Simulation summary

Zn$_{3}$Al$_{2}$SeS$_{5}$ (R3, No. 146) by r²SCAN (remark: signs depend on the cell's orientation) => r$_{51}$ 0.90 pm/V, r$_{13}$ 0.76 pm/V, r$_{11}$ 0.64 pm/V, r$_{33}$ -0.64 pm/V, r$_{41}$ 0.12 pm/V, r$_{22}$ -0.04 pm/V
half-Heusler TiRhSb by r²SCAN (remark: signs depend on the cell's orientation) => r$_{41}$ -1.24 pm/V
defect chalcopyrite HgGa2Se4 (I-4) by r²SCAN and r²SCAN+rVV10 (remark: signs depend on the cell's orientation) => r$_{41}$ -5.71 pm/V, r$_{63}$ -4.65 pm/V, r$_{51}$ 0.86 pm/V, r$_{13}$ 0.75 pm/V
SrBe3O4 (P-62c) by r²SCAN (remark: signs depend on the cell's orientation) => r$_{11}$ -0.25 pm/V
aluminate sodalite Ca$_{4}$Al$_{6}$O$_{12}$S by r²SCAN (remark: signs depend on the cell's orientation) => r$_{41}$ 0.90 pm/V
ZnSe (R3m) by r²SCAN (remark: signs depend on the cell's orientation) => r$_{33}$ -2.75 pm/V, r$_{13}$ 1.29 pm/V, r$_{51}$ 1.26 pm/V, r$_{22}$ -0.67 pm/V
Zn$_{3}$TeO$_{6}$ (R3, No. 146) by r²SCAN (remark: signs depend on the cell's orientation) => r$_{33}$ 1.29 pm/V, r$_{13}$ 0.93 pm/V, r$_{11}$ 0.80 pm/V, r$_{22}$ 0.41 pm/V, r$_{51}$ -0.27 pm/V, r$_{41}$ -0.04 pm/V
half-Heusler HfCoBi by r²SCAN (remark: signs depend on the cell's orientation) => r$_{41}$ 0.44 pm/V
BaSrAuSb (F-43m) by r²SCAN and r²SCAN+rVV10 (remark: signs depend on the cell's orientation) => r$_{41}$ 1.60 pm/V
NaCaBe$_{2}$(BO$_{3}$)$_{2}$F (Cc, No. 9) by r²SCAN (remark: signs depend on the cell's orientation) => r$_{42}$ -0.73 pm/V, r$_{13}$ 0.61 pm/V, r$_{11}$ -0.61 pm/V, r$_{23}$ -0.58 pm/V, r$_{62}$ -0.49 pm/V, r$_{51}$ 0.41 pm/V
BiGa$_{2}$OF$_{7}$ (Imm2, No. 44) by r²SCAN (remark: signs depend on the cell's orientation) => r$_{33}$ 4.78 pm/V, r$_{42}$ 2.23 pm/V, r$_{13}$ 2.01 pm/V, r$_{23}$ 1.82 pm/V, r$_{51}$ 0.66 pm/V
Zn2TiO4 (P4322) by r²SCAN (remark: signs depend on the cell's orientation) => r$_{41}$ 0.29 pm/V
sodium strontium gallium phosphide (Na$_{3}$Sr$_{3}$GaP$_{4}$) (P6$_{3}$mc, No. 186) by r²SCAN and r²SCAN+rVV10 (remark: signs depend on the cell's orientation) => r$_{33}$ -2.47 pm/V, r$_{13}$ 1.93 pm/V, r$_{51}$ 1.68 pm/V
BaNiTeO6 (P312) by r²SCAN and r²SCAN+U (remark: signs depend on the cell's orientation) => r$_{41}$ -0.77 pm/V, r$_{22}$ -0.74 pm/V
magnesium cadmium telluride (MgCd$_{3}$Te$_{4}$) (I$\bar{4}$2m, No. 121) by r²SCAN and r²SCAN+rVV10 (remark: signs depend on the cell's orientation) => r$_{63}$ -4.63 pm/V, r$_{41}$ -4.59 pm/V
CuPt-ordered GaAlAs$_{2}$ by r²SCAN (remark: signs depend on the cell's orientation) => r$_{22}$ 1.46 pm/V, r$_{33}$ -1.40 pm/V, r$_{13}$ 1.12 pm/V, r$_{51}$ 1.03 pm/V